With r2SCAN+U+rVV10, we obtain for ZnCoCl₄ (C222₁, orthorhombic) a Zn–Cl nearest-neighbor distance of 2.26 Å and a Co–Cl nearest-neighbor distance of 2.28 Å.

Calculations on LaBi₂RuO₈ (Cmmm, orthorhombic) with r2SCAN yield a Ru–O nearest-neighbor distance of 1.79 Å, a Bi–O nearest-neighbor distance of 2.18 Å and a La–O nearest-neighbor distance of 2.38 Å.

With r2SCAN, we obtain for LaYCu₂ (Amm2, orthorhombic) a d_NN(Cu–Cu) of 2.68 Å, an Y–Cu nearest-neighbor distance of 2.87 Å and a La–Cu nearest-neighbor distance of 2.96 Å.

Calculations on La₂PdCu (Amm2, orthorhombic) with r2SCAN yield a Pd–Cu nearest-neighbor distance of 2.85 Å, a La–Pd nearest-neighbor distance of 3.05 Å and a La–Cu nearest-neighbor distance of 3.06 Å.

With r2SCAN+U, we obtain for herbertsmithite (Cu₃Zn(OH)₆Cl₂) an O–H nearest-neighbor distance of 0.97 Å, a Cu–O nearest-neighbor distance of 1.98 Å, a Zn–O nearest-neighbor distance of 2.11 Å and a H–Cl nearest-neighbor distance of 2.12 Å.

Calculations on Ag₄ZnGa₇ (P3̄m1, trigonal) with r2SCAN yield a Zn–Ga nearest-neighbor distance of 2.68 Å, a d_NN(Ga–Ga) of 2.76 Å and an Ag–Ga nearest-neighbor distance of 2.77 Å.

With r2SCAN, we obtain for Mn₃PdAl₄ (Pmmm, orthorhombic) a Mn–Al nearest-neighbor distance of 2.62 Å and a Pd–Al nearest-neighbor distance of 2.64 Å.

Calculations on CaBi₂S₄ (R3̄m, rhombohedral) with r2SCAN+rVV10 yield a Bi–S nearest-neighbor distance of 2.72 Å and a Ca–S nearest-neighbor distance of 2.83 Å.

Calculations on Na₂ZrPoO₆ (R3̄, rhombohedral) with r2SCAN yield a Po–O nearest-neighbor distance of 2.03 Å, a Zr–O nearest-neighbor distance of 2.08 Å and a Na–O nearest-neighbor distance of 2.34 Å.

Calculations on ferroelectric colemanite (CaB₃O₄(OH)₃·H₂O) with r2SCAN yield a H–O nearest-neighbor distance of 0.96 Å, a B–O nearest-neighbor distance of 1.36 Å and a Ca–O nearest-neighbor distance of 2.39 Å.

Calculations on Sr2GaSbAs (P21/m) with r2SCAN+rVV10 yield a Ga–As nearest-neighbor distance of 2.37 Å, a Ga–Sb nearest-neighbor distance of 2.70 Å and a Sr–As nearest-neighbor distance of 2.99 Å.

With r2SCAN, we obtain for NbVFe (Imma, orthorhombic) a V–Fe nearest-neighbor distance of 2.47 Å and a Nb–Fe nearest-neighbor distance of 2.88 Å.

With r2SCAN, we obtain for CrB-type SrGe (Cmcm) a d_NN(Ge–Ge) of 2.64 Å and a Sr–Ge nearest-neighbor distance of 3.28 Å.

With r2SCAN, we obtain for WSb₂O₆ (P2₁, monoclinic) a W–O nearest-neighbor distance of 1.80 Å and a Sb–O nearest-neighbor distance of 1.99 Å.

With r2SCAN, we obtain for Ti₃RhC₂ (P6₃/mmc, hexagonal) a Ti–C nearest-neighbor distance of 2.09 Å and a Ti–Rh nearest-neighbor distance of 2.68 Å.

Calculations on C₇H₆N₄O₂ (P2₁/c, monoclinic) with r2SCAN+rVV10 yield a H–N nearest-neighbor distance of 1.03 Å, a C–H nearest-neighbor distance of 1.08 Å, a C–O nearest-neighbor distance of 1.22 Å and a C–N nearest-neighbor distance of 1.32 Å.

Calculations on C₁₄H₁₀CoN₆O₄ (Cc, monoclinic) with r2SCAN+rVV10 yield a N–H nearest-neighbor distance of 1.03 Å, a C–H nearest-neighbor distance of 1.08 Å, a C–O nearest-neighbor distance of 1.25 Å, a d_NN(N–N) of 1.30 Å, a C–N nearest-neighbor distance of 1.36 Å and a Co–N nearest-neighbor distance of 2.06 Å.

With r2SCAN, we obtain for Al₂SnO₄F₂ (Pnma, orthorhombic) an Al–O nearest-neighbor distance of 1.85 Å, an Al–F nearest-neighbor distance of 1.87 Å and a Sn–O nearest-neighbor distance of 1.92 Å.

With r2SCAN+rVV10, we obtain for Ba₂SmUS₆ (P2₁/c, monoclinic) a U–S nearest-neighbor distance of 2.60 Å, a Sm–S nearest-neighbor distance of 2.74 Å and a Ba–S nearest-neighbor distance of 3.14 Å.

With r2SCAN, we obtain for Rh₃PtB₂ (Pm, monoclinic) a Rh–B nearest-neighbor distance of 2.08 Å and a Pt–B nearest-neighbor distance of 2.15 Å.

With r2SCAN, we obtain for Ni₂Au₈Zn (C2/m, monoclinic) a Ni–Au nearest-neighbor distance of 2.64 Å and an Au–Zn nearest-neighbor distance of 2.70 Å.

Calculations on Ca₂Pd₁₂As₇ (P3̄, trigonal) with r2SCAN yield a Pd–As nearest-neighbor distance of 2.47 Å and a Ca–As nearest-neighbor distance of 3.14 Å.

With r2SCAN, we obtain for DyCr₄Al₈ (I4/mmm, tetragonal) a d_NN(Cr–Cr) of 2.59 Å, a Cr–Al nearest-neighbor distance of 2.61 Å, a d_NN(Al–Al) of 2.73 Å and a Dy–Al nearest-neighbor distance of 3.14 Å.

Calculations on La₂MgIr₂ (C2/c, monoclinic) with r2SCAN yield a d_NN(Ir–Ir) of 2.68 Å, a Mg–Ir nearest-neighbor distance of 2.74 Å and a La–Ir nearest-neighbor distance of 2.93 Å.

With r2SCAN, we obtain for ScHfZnGa (F4̄3m, cubic) a Hf–Zn nearest-neighbor distance of 2.86 Å, a Sc–Ga nearest-neighbor distance of 2.86 Å and a Sc–Zn nearest-neighbor distance of 2.86 Å.

Calculations on Na₃Mn₂ZrTe₆ (C2/m, monoclinic) with r2SCAN+rVV10 yield a Mn–Te nearest-neighbor distance of 2.87 Å, a Zr–Te nearest-neighbor distance of 2.91 Å and a Na–Te nearest-neighbor distance of 3.16 Å.

With r2SCAN+rVV10, we obtain for Tl2CeAg2Se4 (C2/m) an Ag–Se nearest-neighbor distance of 2.62 Å, a Ce–Se nearest-neighbor distance of 2.88 Å and a Tl–Se nearest-neighbor distance of 3.27 Å.

Calculations on AgInI₄ (I4̄, tetragonal) with r2SCAN+rVV10 yield an In–I nearest-neighbor distance of 2.74 Å and an Ag–I nearest-neighbor distance of 2.82 Å.

Calculations on Tb₂Fe₂Si₂C (C2/m, monoclinic) with r2SCAN yield a Fe–C nearest-neighbor distance of 1.79 Å, a Fe–Si nearest-neighbor distance of 2.30 Å and a Tb–C nearest-neighbor distance of 2.58 Å.

With r2SCAN+rVV10, we obtain for C₁₀H₅IO₃ (P1̄, triclinic) a C–H nearest-neighbor distance of 1.08 Å, a C–O nearest-neighbor distance of 1.22 Å, a d_NN(C–C) of 1.36 Å and a C–I nearest-neighbor distance of 2.09 Å.

With r2SCAN, we obtain for Sc₂Ni₃Ge (P6₃/mmc, hexagonal) a Ni–Ge nearest-neighbor distance of 2.44 Å, a d_NN(Ni–Ni) of 2.44 Å and a Sc–Ni nearest-neighbor distance of 2.80 Å.

With r2SCAN+rVV10, we obtain for ordered Ta₀.₅Nb₀.₅Se₂ (P6̄m2, hexagonal) a Nb–Se nearest-neighbor distance of 2.60 Å and a Ta–Se nearest-neighbor distance of 2.60 Å.